Calculated properties

one barium atom moving along the Al-O-Si⁴⁺ linkage (one Si⁴⁺ replaced by Al) in the amorphous SiO2 network (model A, across 1, 119° Si-O-Si angle) was studied in PET-MAD (a learned potential), where its formation energy (reference: atom in c-Si) equals -10.3 eV and its hop reaction energy (EFS − EIS) equals 0.0464 eV.
Within PET-MAD (a learned potential), germanium migration via the Si³⁺–O–Ge path, with Ge substituted for Si⁴⁺, in model A of the Si(110)/SiO2 interface (across 1, ∠Si–O–Si = 125°) at a strain of -0.1% is found to have a formation energy (reference: atom in c-Si) of 3.79 eV and a hop reaction energy (EFS − EIS) of -1.00 eV.
O hopping along Si⁰-Si³⁺-NH(for O) at a Si(001)/SiO2 interface, model B (entry 54: Si-Si 2.34 Å, Si-O-Si 153°) at +2.0% strain was studied in PET-MAD (a learned potential), where its formation energy (reference: atom in c-Si) equals -1.05 eV and its hop reaction energy (EFS − EIS) equals 3.71 eV.
Within PET-MAD (a learned potential), the O–Si(IV)–O migration pathway of phosphorus at the interface between Si(110) and SiO2 (structure C, around site no. 25, Si–O–Si bridges of 140° and 166°) is found to have a formation energy (reference: atom in c-Si) of 4.30 eV and a hop reaction energy (EFS − EIS) of -1.83 eV.
Si hopping along Si²⁺-O-Si³⁺ at a Si(111)/SiO2 interface, model A (across 12: Si-O-Si 135°) was studied in PET-MAD (a learned potential), where its formation energy (reference: atom in c-Si) equals 3.76 eV and its migration barrier height ΔEm equals 0.349 eV.
Within DFT-HSE06, the Si⁰–Si²⁺–O diffusion pathway for rubidium at the interface between (001) silicon and SiO2 (model A, entry 12: Si–Si = 2.33 Å, Si–O–Si = 138°) is found to have a formation energy (reference: atom in c-Si) of -3.37 eV and a migration barrier height ΔEm of 0.0690 eV.
Pb hopping along Si⁰-Si³⁺-O at a Si(110)/SiO2 interface, model C (entry 1: Si-Si 2.43 Å, Si-O-Si 123°) at +3.2% strain was studied in PET-MAD (a learned potential), where its formation energy (reference: atom in c-Si) equals 0.185 eV and its hop reaction energy (EFS − EIS) equals 1.33 eV.
Within PET-MAD (a learned potential), the arsenic jump along the Si⁰-Si²⁺-O linkage with its Si²⁺ replaced by Sn in model A of the Si(001)-SiO2 interface (entry 32, Si-Si = 2.36 Å, Si-O-Si = 142°) is found to have a formation energy (reference: atom in c-Si) of 0.887 eV and a hop reaction energy (EFS − EIS) of 1.67 eV.
Within HSE06 (VASP, on a learned potential's structure, mesh: 2), B hopping along Si³⁺-O-Si³⁺ at a Si(110)/SiO2 interface, model E (across 21: Si-O-Si 139°) is found to have a formation energy (reference: atom in c-Si) of 3.13 eV and a hop reaction energy (EFS − EIS) of -0.172 eV.
the silicon atom jump along the Si⁰–C–O pathway, where carbon replaces Si¹⁺, at the +1.0%-strained Si(110)–SiO2 interface (entry 55 of model G, with Si–Si length 2.34 Å and Si–O–Si bond angle 150°) was studied in PET-MAD (a learned potential), where its formation energy (reference: atom in c-Si) equals 2.74 eV and its hop reaction energy (EFS − EIS) equals -2.40 eV.
Si hopping along CH2(for O)-Si⁴⁺-S(for O) at a Si(001)/SiO2 interface, model A (around 19: Si-O-Si 144° and 155°) was studied in PET-MAD (a learned potential), where its formation energy (reference: atom in c-Si) equals 2.97 eV and its hop reaction energy (EFS − EIS) equals 0.478 eV.
the hop of sulfur along Si(III)-O-Si(IV) (across site 12, bond angle of 136° at O) at the model C interface between silicon (110) and SiO2 under -0.1% strain was studied in DFT-HSE06, where its formation energy (reference: atom in c-Si) equals 2.90 eV, its hop reaction energy (EFS − EIS) equals -0.105 eV and its migration barrier height ΔEm equals 0.868 eV.